Simulation summary

| Compound | Case | Functional | Remark | Result |
|---|---|---|---|---|
| Ge(110), with one H on each top Ge atom | etch step (*Ge)(*GeH)2GeH + HCl(g) → (*GeH)2GeHCl + *GeH (HCl breaking the Ge-Ge back bond), 1.36 nm² cell | transition-state theory on r²SCAN+rVV10 | this method missed its lab check on barriers | log10 of the rate of crossing the barrier in s⁻¹ (from the gas at 1 Torr, per free site, 25 °C) -27.6; log10 of the rate of crossing the barrier in s⁻¹ (from the gas at 1 Torr, per free site, 250 °C) -14.3; log10 of the rate of crossing the barrier in s⁻¹ (from the gas at 1 Torr, per free site, 600 °C) -7.1; log10 of the rate constant of crossing the barrier in s⁻¹ (from the adsorbed state, 25 °C) -20.7 |
| α-cristobalite SiO2(101) with a surface NH2 density of 4.9 nm⁻² | etch step (*O)3Si(OH) + H2O(g) → (*O)2Si(OH)2 + *OH (H2O breaking the Si-O back bond), 1.63 nm² cell | transition-state theory on HSE06-D3(BJ)//r²SCAN+rVV10 with a ωB97M-V cluster correction | r2SCAN+rVV10 missed its lab check on barriers; a higher saddle may lie on the way; the surface is metastable, as it has a lower form | log10 of the rate of crossing the barrier in s⁻¹ (from the gas at 1 Torr, per free site, 25 °C) -19.9; log10 of the rate of crossing the barrier in s⁻¹ (from the gas at 1 Torr, per free site, 250 °C) -10.6; log10 of the rate of crossing the barrier in s⁻¹ (from the gas at 1 Torr, per free site, 600 °C) -5.5; log10 of the rate constant of crossing the barrier in s⁻¹ (from the adsorbed state, 25 °C) -16.6; log10 of the rate constant of crossing the barrier in s⁻¹ (from the adsorbed state, 250 °C) -4.0; log10 of the rate constant of crossing the barrier in s⁻¹ (from the adsorbed state, 600 °C) 2.7 |
| hydroxylated α-Al2O3(0001), with 15.3 bridging OH per nm² | reaction O-H* + AlMe2Cl → O-AlMe2* + HCl (first ligand exchange), 1.37 nm² cell | transition-state theory on RPBE//r²SCAN+rVV10 | r2SCAN+rVV10 missed its lab check on barriers; a lower path may exist; the saddle may be that of another motion | log10 of the rate of crossing the barrier in s⁻¹ (from the gas at 1 Torr, per free site, 400 °C) -5.1; log10 of the rate constant of crossing the barrier in s⁻¹ (from the adsorbed state, 100 °C) -2.8; log10 of the rate constant of crossing the barrier in s⁻¹ (from the adsorbed state, 200 °C) 0.7; log10 of the rate constant of crossing the barrier in s⁻¹ (from the adsorbed state, 300 °C) 3.0; log10 of the rate constant of crossing the barrier in s⁻¹ (from the adsorbed state, 400 °C) 4.6 |
| Cl-terminated Ge(001)-(2×1) | reaction SiH4(g) + Cl* → SiH3* + HCl(g) (exchange with a surface group; the two bonds swap partners) at a surface Sn atom next to Ge, 2.56 nm² cell | transition-state theory on rev-vdW-DF2//r²SCAN+rVV10 | not checked against measurements | log10 of the rate of crossing the barrier in s⁻¹ (from the gas at 1 Torr, per free site, 300 °C) -8.6; log10 of the rate of crossing the barrier in s⁻¹ (from the gas at 1 Torr, per free site, 400 °C) -6.8; log10 of the rate of crossing the barrier in s⁻¹ (from the gas at 1 Torr, per free site, 500 °C) -5.5 |
| β-Si3N4(0001) with surface group densities of 6.0 nm⁻² for NH2 and 6.0 nm⁻² for NH | etch step (*N)SiF3 + Cl2(g) → *NCl + SiClF3(g) (Cl2 breaking the last Si-N back bond; once the site has reacted with 2 HF; the site also has a dative bond), 1.50 nm² cell | transition-state theory on HSE06-D3(BJ)//r²SCAN+rVV10 | r2SCAN+rVV10 missed its lab check on barriers; a higher saddle may lie on the way; a lower path may exist; other bonds change too; the reference surface relaxed to a lower form | log10 of the rate of crossing the barrier in s⁻¹ (from the gas at 1 Torr, per free site, 25 °C) -15.8; log10 of the rate of crossing the barrier in s⁻¹ (from the gas at 1 Torr, per free site, 250 °C) -8.1; log10 of the rate of crossing the barrier in s⁻¹ (from the gas at 1 Torr, per free site, 600 °C) -3.9; log10 of the rate constant of crossing the barrier in s⁻¹ (from the adsorbed state, 25 °C) -11.8; log10 of the rate constant of crossing the barrier in s⁻¹ (from the adsorbed state, 250 °C) -1.7; log10 of the rate constant of crossing the barrier in s⁻¹ (from the adsorbed state, 600 °C) 3.7 |
| hydroxylated anatase TiO2(001) (4.7 terminal OH nm⁻²) | reaction OH* + MeOH → OMe* + H2O (surface group's replacement), 1.28 nm² cell | transition-state theory on HSE06-D3(BJ)//r²SCAN+rVV10 | not checked against measurements | log10 of the rate of crossing the barrier in s⁻¹ (from the gas at 1 Torr, per free site, 100 °C) 4.0; log10 of the rate of crossing the barrier in s⁻¹ (from the gas at 1 Torr, per free site, 200 °C) 3.4; log10 of the rate of crossing the barrier in s⁻¹ (from the gas at 1 Torr, per free site, 300 °C) 3.1; log10 of the rate of crossing the barrier in s⁻¹ (from the gas at 1 Torr, per free site, 400 °C) 2.9; log10 of the rate constant of crossing the barrier in s⁻¹ (from the adsorbed state, 100 °C) 5.5; log10 of the rate constant of crossing the barrier in s⁻¹ (from the adsorbed state, 200 °C) 7.0 |
| amorphous AlOF | ligand transfer F* + GeCl4 → Cl* + GeFCl3, which hands Cl to a top Al atom (originally bonded to 4 F and 2 O), 1.39 nm² cell | transition-state theory on r²SCAN+rVV10 | this method missed its lab check on barriers; one site of one small amorphous model; the starting site has a lower form | log10 of the rate of crossing the barrier in s⁻¹ (from the gas at 1 Torr, per free site, 150 °C) -4.5; log10 of the rate of crossing the barrier in s⁻¹ (from the gas at 1 Torr, per free site, 250 °C) -3.5; log10 of the rate of crossing the barrier in s⁻¹ (from the gas at 1 Torr, per free site, 350 °C) -2.8; log10 of the rate constant of crossing the barrier in s⁻¹ (from the adsorbed state, 150 °C) 0.9; log10 of the rate constant of crossing the barrier in s⁻¹ (from the adsorbed state, 250 °C) 3.0; log10 of the rate constant of crossing the barrier in s⁻¹ (from the adsorbed state, 350 °C) 4.3 |
| H-covered Si(001)-2×1 | reaction CH3(g) + H* → CH4(g) (abstraction by a radical) at a surface Si atom, 2.36 nm² cell | transition-state theory on HSE06-D3(BJ)//r²SCAN+rVV10 with a ωB97M-V cluster correction | r2SCAN+rVV10 missed its lab check on barriers | log10 of the rate of crossing the barrier in s⁻¹ (from the gas at 1 Torr, per free site, 400 °C) 3.7; log10 of the rate of crossing the barrier in s⁻¹ (from the gas at 1 Torr, per free site, 600 °C) 4.0; log10 of the rate of crossing the barrier in s⁻¹ (from the gas at 1 Torr, per free site, 800 °C) 4.2; log10 of the rate of crossing the barrier in s⁻¹ (from the gas at 1 Torr, per free site, 1000 °C) 4.4 |